Calculated properties

Formula	Case	Method	Remark	TS bond length of the new H-O bond [Å]	TS bond length of the scissile O-H bond [Å]	TS bond length of the scissile La-O bond [Å]	TS imaginary frequency (lower bound) [1/cm]
OH-terminated amorphous SiO2 (4.1 OH nm⁻²)	reaction O-H* + O-La(OH)2* → (O)2La(OH)* + H2O (condensation; following O-H* + LaCp3 → O-La(C5H5)2* + CpH and then O-La(C5H5)2* + H2O → O-La(C5H5)(OH)* + CpH and then O-La(C5H5)(OH)* + H2O → O-La(OH)2* + CpH; the grafted La is bonded to two O and three OH of the surface), 1.45 nm² surface cell	r2SCAN+rVV10	one patch of a glass that a learned potential made; other bonds change too	1.31	1.13	2.33	407